DFT results

Formula, System, Theory, Remark, Result
otherwise H-covered Si(110), "reaction SiH3CH3(g) → SiH3* + CH3* (dissociative adsorption) at two bonded surface atoms (bare Si and bare Si), 1.25 nm² cell", HSE06-D3(BJ)//r2SCAN+rVV10 with a ωB97M-V cluster correction, r2SCAN+rVV10 missed its lab check on barriers, activation barrier (from the adsorbed state) 1.40 eV; transition-state energy (relative to the separated reactants) 0.83 eV; reverse barrier 3.20 eV; overall barrier (largest rise from any state to a later one) 1.40 eV
"a-SiO2, surface OH number density = 4.1 per nm²", "etch step (*O)SiF3 + HF(g) → *OH + SiF4(g) (HF breaking the last Si-O back bond; once the site has reacted with 2 HF), at a site where one Si atom starts bonded to F at 1.56, F at 1.57, F at 1.57, O at 1.60 Å, 1.45 nm² cell", r2SCAN+rVV10, "this method missed its lab check on barriers; a lower path may exist; one patch of a glass that a learned potential made; one site of one small amorphous model; the surface is metastable, as it has a lower form", activation barrier (from the adsorbed state) 1.23 eV; transition-state energy (relative to the separated reactants) 0.68 eV; reverse barrier (from the adsorbed products) 1.11 eV